Simulation summary

Crystal  Space group  Case  Method  Remark  Classical barrier for electron capture at charge state +4 (configuration-coordinate diagram) [eV]  Marcus barrier height for electron trapping at the defect with charge +4 [eV]  Marcus barrier height for hole trapping at the defect with charge +3 [eV]
GaInO4Zn  P2/m  P atom occupying an O lattice site, cation-ordered cell, O site with 3 In + 1 Zn neighbours and average bond length 2.12 Å, M = 1 μB at charge +4, M = 0 μB at charge +3  r2SCAN  it has rearranged away from the named sites; one charge is never the lowest (negative U); an unsure charge correction; one vibration describes it poorly; from an extrapolated curve; such barriers missed their lab check, and real ones can be far lower  0.00  0.00  0.00